Zr₂SbS [R3m, no. 160] | DFT (r2SCAN) | lightness (L*) 79 | a* coordinate in CIELAB color space -4 | colour coordinate b* 4 | chroma (C*_ab) 5
ScTe₄ [P4/mcc, no. 124] | r²SCAN+rVV10 | lightness (L*) 73 | a* coordinate in CIELAB color space -4 | colour coordinate b* -1 | chroma (C*_ab) 5
Ca₄Ag₂In [P6₃/mmc, no. 194] | DFT (r2SCAN) | lightness (L*) 83 | a* coordinate in CIELAB color space 2 | colour coordinate b* 14 | chroma (C*_ab) 14
TaRh₂Pt₆ [P4₂/mnm, no. 136] | DFT (r2SCAN) | lightness (L*) 82 | a* coordinate in CIELAB color space 3 | colour coordinate b* -1 | chroma (C*_ab) 4
Ag5Au4Zn2 [P2/m] | DFT (r2SCAN) | lightness (L*) 89 | a* coordinate in CIELAB color space 1 | colour coordinate b* 9 | chroma (C*_ab) 9
BaRh2In2 [C2/m] | DFT (r2SCAN) | lightness (L*) 80 | a* coordinate in CIELAB color space 1 | colour coordinate b* 0.00 | chroma (C*_ab) 1
Sc4PtAgAu2 [R-3m] | DFT (r2SCAN) | lightness (L*) 70 | a* coordinate in CIELAB color space 9 | colour coordinate b* 17 | chroma (C*_ab) 19
MgNi₅P₃ [Cmcm, no. 63] | DFT (r2SCAN) | lightness (L*) 79 | a* coordinate in CIELAB color space -1 | colour coordinate b* 7 | chroma (C*_ab) 7
palladium diantimonide [Pa3̄, no. 205] | DFT (r2SCAN) | lightness (L*) 84 | a* coordinate in CIELAB color space 1 | colour coordinate b* 0.00 | chroma (C*_ab) 1
LaMg2Ag3 [P4/mmm] | DFT (r2SCAN) | lightness (L*) 87 | a* coordinate in CIELAB color space -2 | colour coordinate b* 3 | chroma (C*_ab) 3
Mg₄AuIn₃ [P4/mmm, no. 123] | DFT (r2SCAN) | lightness (L*) 94 | a* coordinate in CIELAB color space -2 | colour coordinate b* 5 | chroma (C*_ab) 6
HfTaCu2Ge4 [P4mm] | DFT (r2SCAN) | lightness (L*) 80 | a* coordinate in CIELAB color space 0.00 | colour coordinate b* 4 | chroma (C*_ab) 4